When Al₂B₃N₄P (Imm2) is calculated with PBE, the mean electron mass is 0.52 electron masses.